Calculated properties

a-SiO2 with an areal fluorine density of 4.1×10¹⁴ cm⁻², etch step (*O)SiF3 + Cl(g) → *O• + SiClF3(g) (Cl• breaking the last Si-O back bond, from the Si side; once the site has reacted with 2 HF), initial bond lengths at one Si site: Si–F 1.56, 1.57, 1.57 Å, Si–O 1.60 Å, cell area 1.45 nm² | r²SCAN+rVV10 (remark: one patch of a glass that a learned potential made; one site of one small amorphous model; the surface is metastable, as it has a lower form) | silicon-chlorine distance in the transition-state geometry, for the bond that forms: 2.06 Å | Si-O separation at the saddle point (bond broken in the reaction): 2.07 Å | lower bound on the imaginary frequency of the transition state: 163 cm^-1
Si(110) surface with each topmost Si atom bonded to one H atom, etch step (*Si)(*SiH)2Si• + CH3Cl(g) → (*Si)(*SiH)2SiCl + CH3(g) (the dangling bond taking Cl from CH3Cl), periodic slab with a lateral area of 1.25 nm² | r²SCAN+rVV10 | Si-Cl distance at the transition state (a bond that the reaction forms): 2.45 Å | scissile Cl–C bond length in the transition structure: 2.02 Å | lower bound on the imaginary frequency of the transition state: 319 cm^-1